DFT results

## CuMg(OH)$_4$(101) surface (space group No. 2)
r2SCAN+U+rVV10 results
specific surface energy: 0.45 J/m²

## Zn$_3$PCl$_2$F (space group No. 6)
DFT-r2SCAN results
ρ$_{calc}$: 3.54 g/cm3
E$_{compound}$ − E$_{competing}$ phases: 54 meV/atom
cohesive energy per atom: 2.81 eV atom⁻¹

## BAsO$_4$ (space group No. 20)
DFT-r2SCAN results
net spin moment: 0.00 Bohr magnetons per atom

## LiCd$_2$AlTe$_4$ (space group No. 121)
HSE06+D3 results
calculated smallest valence-to-conduction band separation at the same k-point: 2.63 eV
calculated band gap including spin-orbit coupling: 2.33 eV
ρ$_{calc}$: 5.21 g/cm3
E$_{compound}$ − E$_{competing}$ phases: 2 meV/atom

## Ni$_2$IrPt (space group No. 166)
DFT-r2SCAN results
largest site-resolved magnetic moment: 0.98 μB
magnetisation μ$_{0M}$: 0.00 T
magnitude of the spin polarization at the Fermi level: 0.00 %
E(lowest non-FM order) − E(FM): -4.5 meV per magnetic atom

## In$_4$SnS$_4$ (space group No. 205)
HSEsol results
calculated E$_{gap}$: 2.18 eV

## Ga$_4$SnGeS$_2$ (space group No. 82)
DFT-r2SCAN results
atomic volume: 23.6 Å^3/atom

## dolomite-type MgSn(BO$_3$)$_2$(10-14) surface
DFT-r2SCAN results
VBM depth below vacuum: 7.14 eV

## Cd4ZnTe2Se3 (space group R3m)
DFT-HSE06 results
calculated E$_{gap}$: 0.99 eV

## LuMgCu$_4$ (space group No. 216)
DFT-r2SCAN results
net spin moment: 0.00 Bohr magnetons per atom

## InGa$_3$ (space group No. 122)
r2SCAN+rVV10 results
atomic volume: 20.3 Å^3/atom

## La2SnO (space group Cmcm), (132) surface
DFT-r2SCAN results
specific surface energy: 0.79 J/m²

## Li$_3$V$_4$O$_{12}$ (space group No. 2)
r2SCAN+rVV10 results
bulk modulus B: 88 GPa

## CaZr$_3$C$_2$N$_2$ (space group No. 166)
DFT-r2SCAN results
ΔE$_f$: -1.36 eV atom⁻¹

## Co4Ni5Ge (space group Cmmm)
DFT-r2SCAN results
ΔE$_f$: -0.07 eV atom⁻¹

## BaSrTiGeO$_6$ (space group No. 216)
DFT-r2SCAN results
bulk modulus B: 187 GPa

## NiSnO$_3$ (space group No. 155)
DFT-HSE06 results
calculated smallest valence-to-conduction band separation at the same k-point: 3.06 eV
ρ$_{calc}$: 6.75 g/cm3
E$_{compound}$ − E$_{competing}$ phases: 52 meV/atom

## Ag$_6$Mg$_3$P$_4$S$_{16}$ (space group No. 7)
DFT-HSE06 results
calculated smallest valence-to-conduction band separation at the same k-point: 3.20 eV

## Sc$_2$Ge$_2$S$_5$ (space group No. 164)
r2SCAN+rVV10 results
atomic volume: 20.6 Å^3/atom

## SrCa$_2$Al$_6$C$_6$ (space group No. 62)
DFT-HSE06 results
calculated smallest valence-to-conduction band separation at the same k-point: 2.11 eV

## Cs3CaSn2Br9 (space group Pnma), (101) surface
r2SCAN+rVV10 results
specific surface energy: 0.23 J/m²

## ZnBe$_2$O$_3$(110) surface (space group No. 36)
DFT-r2SCAN results
specific surface energy: 1.40 J/m²

## ZnInGa$_2$As$_3$Te (space group No. 31)
r2SCAN+rVV10 results
E$_{compound}$ − E$_{competing}$ phases: 43 meV/atom
cohesive energy per atom: 3.16 eV atom⁻¹

## Cs3MgI5 (space group I4/mcm)
r2SCAN+rVV10 results
atomic volume: 46.6 Å^3/atom

## Sc$_2$Th$_2$CN$_3$ (space group No. 166)
DFT-r2SCAN results
ΔE$_f$: -1.46 eV atom⁻¹

## Ti$_3$B$_8$O$_6$N$_8$ (space group No. 2), neutral missing N atom ($\mathrm{V_{N}}$), N-rich
DFT-r2SCAN results
E$_f$: 5.22 eV

## BaSe$_2$(110) surface (space group No. 205)
r2SCAN+rVV10 results
specific surface energy: 0.45 J/m²

## OsSeS (space group R3)
DFT-r2SCAN results
atomic volume: 16.3 Å^3/atom

## InGaN$_2$ (space group No. 33)
DFT-HSE06 results
net spin moment: 0.00 Bohr magnetons per atom

## W$_4$GeSi$_7$ (space group No. 99)
DFT-r2SCAN results
modulus of rigidity (G): 201 GPa
Young's modulus of elasticity: 466 GPa

## Au$_2$Ta$_{12}$N$_{11}$ (space group No. 194)
DFT-r2SCAN results
surface energy γ of the lowest-energy face in its most stable termination at the nitrogen-rich limit: 0.74 J/m²
electron work function for the energetically most favorable surface orientation and termination in the nitrogen-rich limit: 4.71 eV

## Ni$_8$GaAl (space group No. 166)
DFT-r2SCAN results
E$_{compound}$ − E$_{competing}$ phases: 25 meV/atom
DOS at E$_F$: 0.83 per eV per atom